D022 TaNi₃ (I4/mmm), -3.6% biaxial strain in the (001) plane
functional: DFT-HSE06
density of states within about 0.2 eV of the Fermi level: 0.247 states/eV per atom
mean Fermi velocity: 6.424 10⁵ m/s
energy relative to the unstrained cell: 41.10 meV/atom
mean in-plane stress, positive in tension: -16.56 GPa

Be₂Si₂PAs₃ (C2)
functional: DFT-PBEsol
energy of formation: -0.2 eV/atom

Mn₂FeGa (F-43m), -3% biaxial strain in the (001) plane, other dimensions held
functional: PBEsol+SOC
remark: doubtful
density of states within about 0.2 eV of the Fermi level: 0.928 states/eV per atom
largest spin moment on one atom: 2.672 μB
largest orbital moment on one atom, in size: 0.031 μB

Sr₂Ca₂I₃Br₅ (Cm)
functional: r2SCAN+D3(BJ)
mean distance from I to its 3 nearest neighbours: 3.182 Å
mean distance from Br to its 3 nearest neighbours: 2.992 Å

Li₃Sc₃Ag₃AlGa₂ (Imm2)
functional: MACE-MPA-0 (machine-learned potential)
shear modulus (Hill average): 30.84 GPa
Young's modulus (Hill average): 80.80 GPa
highest zone-centre vibration of the computed cell: 377.9 cm⁻¹
energy of mixing from LiScAgAl and LiScAgGa in the F-43m structure: 1.079 meV/atom
Poisson's ratio (Hill average): 0.310
longitudinal speed of sound in a polycrystal: 4.606 km/s

SrCaNI (R-3m)
functional: PET-OMAD-S+D3(BJ) (machine-learned potential)
volume: 23 Å³/atom

Pd₅SiP (P4/mmm)
functional: HSE12
volume: 14 Å³/atom

Ba2ZnO2Br2 (C2/m)
functional: DFT-PBEsol
calculated band gap: 3.8 eV

AgPbTeF (P4/nmm)
functional: mBJ
mean electron mass: 0.33 m_e

In₄AlAsBi₄ (R3m)
functional: DFT (LDA)
remark: doubtful: it includes the strain energy of another functional's geometry
energy of formation: 0.0 eV/atom

Cs₂PbSeSO₈ (R3m)
functional: TM
calculated band gap: 3.7 eV

MgMoRh₂ (P4/mmm)
functional: PET-OMat-S (machine-learned potential)
elastic constant C44: 110.5 GPa
Poisson's ratio (Hill average): 0.279
longitudinal speed of sound in a polycrystal: 5.516 km/s
transverse speed of sound in a polycrystal: 3.054 km/s
elastic Debye temperature: 410.8 K

Cd₂Zn₂S₃Se (Cmm2)
functional: r2SCAN+D3(BJ)
mean electron mass: 0.16 m_e

YAlO₃ (Pnma), -1.2% uniaxial strain along [100]
functional: DFT-r2SCAN
remark: without LO-TO splitting
top optical phonon: 747 cm-1

anatase TiO₂ (I4₁/amd), +3% shear strain between [100] and [001]
functional: DFT-HSE06
calculated smallest direct gap: 3.988 eV
experimental value: unstrained TiO2 (anatase, I41/amd): smallest direct gap 3.5 eV

HfPtS₂Se₂ (P3m1)
functional: rVV10
lowest optical phonon at the zone centre (negative if imaginary): 25.14 cm⁻¹